First-principles data

Compound  Space group  Theory  Result
trigonal Ta2AgS4  P-3m1  r²SCAN+rVV10  interband ε2 (3 eV) 9.2; interband ε2 (5 eV) 8.5
orthorhombic Zn2Pd3Si  Cmmm  r²SCAN  interband ε2 (0.5 eV) 51; interband ε2 (0.75 eV) 45; interband ε2 (1 eV) 19; interband ε2 (1.25 eV) 8.9; interband ε2 (1.5 eV) 5.3; interband ε2 (2 eV) 4.2
monoclinic PtCoTe4  P2/m  r²SCAN+rVV10  interband ε2 (3 eV) 13; interband ε2 (5 eV) 6.6
Mg3ZrCd4  P4/mmm  r²SCAN  interband ε2 (3 eV) 19; interband ε2 (5 eV) 3.0
monoclinic AlY4SeS2  P2/m  r²SCAN  interband ε2 (0.5 eV) 31; interband ε2 (0.75 eV) 25; interband ε2 (1 eV) 22; interband ε2 (1.25 eV) 17; interband ε2 (1.5 eV) 13; interband ε2 (2 eV) 9.7
Ca3Pt4Ge4  Immm  r²SCAN  interband ε2 (0.5 eV) 53; interband ε2 (0.75 eV) 57; interband ε2 (1 eV) 27; interband ε2 (1.25 eV) 23; interband ε2 (1.5 eV) 18; interband ε2 (2 eV) 11
cubic GaZnIrRu  F-43m  r²SCAN  interband ε2 (0.5 eV) 38; interband ε2 (0.75 eV) 21; interband ε2 (1 eV) 7.6; interband ε2 (1.25 eV) 4.4; interband ε2 (1.5 eV) 4.8; interband ε2 (2 eV) 5.5
rhombohedral AgTiB  R3m  r²SCAN  interband ε2 (0.5 eV) 61; interband ε2 (0.75 eV) 54; interband ε2 (1 eV) 69; interband ε2 (1.25 eV) 54; interband ε2 (1.5 eV) 31; interband ε2 (2 eV) 14